Simulation summary

We ran rev-vdW-DF2 on HfZr2SSe5 (P3m1) (remark: doubtful: the gap is so narrow that the bands may be inverted) and found that its direction-averaged hole mass mh (harmonic mean) is 0.252 m₀.

We ran GGA-PBEsol on selenium dioxide (Fdd2, no. 43) and found that its direction-averaged hole mass mh (harmonic mean) is 1.647 m₀.

When Sr2AuO2I (R-3m, no. 166) is calculated with MGGAC (remark: doubtful), the direction-averaged hole mass mh (harmonic mean) is 6.818 m₀.

When In4GaScN6 (Pmm2, no. 25) is calculated with GGA-PBEsol, the direction-averaged hole mass mh (harmonic mean) is 0.235 m₀.